Computed values

According to r2SCAN+rVV10, the reaction SiH4(g) + H* → SiH3* + H2(g) (exchange with a surface group; the molecule's Si atom gives one of its own H atoms to the leaving group, and takes the surface's) at a surface Ge atom on Ge(001)-(2×1)-H surface (2.56 nm² cell) has a d(Si-Ge) of the new bond, product of 2.37 Å and a d(Si-H) of the new bond, product of 1.49 Å.

At the r2SCAN+rVV10 level, the reaction SiHCl3(g) → SiHCl2* + Cl* (dissociative adsorption; SiHCl2 goes to the Ge atom and Cl to the Si atom) at neighbouring atoms of two dimers in one row (bare Si and bare Ge) on Si(001)-(2×1) with all other surface sites capped by H (2.36 nm² cell) shows a d(Si-Ge) of the new bond, product of 2.37 Å and a d(Cl-Si) of the new bond, product of 2.08 Å.